First-principles data

transition-state theory on optB88-vdW//r2SCAN+rVV10 run on clean TiN(100) surface, reaction Mo(cht)(CO)3 → C10H7MoO3* + H* (by C-H scission, on the surface's metal atoms; Mo(cht)(CO)3 = tricarbonyl(cycloheptatriene)molybdenum) at a full inhibitor layer of butylphosphonic acid (bound by BuPO3H2 → PC4H10O3* + ½ H2; 5.6 per nm²), less one molecule per cell,, A = 1.78 nm², P = 10 Pa (remark: not checked against measurements; from a constrained structure, not a true saddle; its electronic state is in doubt; the final products' energy is unknown; with estimated vibrations) finished: log10 of the net rate per site in s⁻¹, ignoring competing reactions (150 °C) = -47.2, log10 of the net rate per site in s⁻¹, ignoring competing reactions (250 °C) = -38.8, log10 of the net rate per site in s⁻¹, ignoring competing reactions (350 °C) = -33.1
ωB97M-V//ωB97X-D3(BJ) run on dipolar dissociation (DD) channel e⁻ + Hf(NCO)3 → [NCO]⁻ + [Hf(NCO)2]⁺ + e⁻ (gas phase) (remark: not checked against measurements) finished: thermochemical threshold energy at 0 K = 8.91 eV
RPBE//rev-vdW-DF2 run on *CH3C(O)2CHC(CH2)O → *CH3C(O)2CC(CH2)O + *H over Rh(211) (remark: not checked against measurements) finished: reaction energy (each species adsorbed separately) = 0.01 eV
r²SCAN run on one added water molecule (whole or as two hydroxyls) in amorphous Ga-Zn oxide (Ga:Zn = 5:1), at a site beside a void where it rests at charge 0 as two hydroxyls, with O bonded to Ga at 1.90 Å, Ga at 1.93 Å, Zn at 2.18 Å, and O bonded to Ga at 1.89 Å (remark: a learned potential made the glass; not checked against measurements, and a related check on crystals missed; one site in one model; includes a lasting rearrangement of the glass) finished: energy as two hydroxyls less that as the whole molecule = 0.00 eV